With rev-vdW-DF2, we obtain for TaBr* → Ta* + Br* on Al-terminated Al<sub>3</sub>Ta(110) with 17.9 Ta/nm² preadsorbed (supercell area of 1.4 nm²) a Ta-Br distance in the transition state (breaking bond) of 3.47 Å, a magnitude of the transition state's imaginary frequency (rigid slab) of 31 cm-1, a net Bader charge on the adsorbate in the transition state of -0.80 e and a zero-point correction to the forward barrier of 0.00 eV.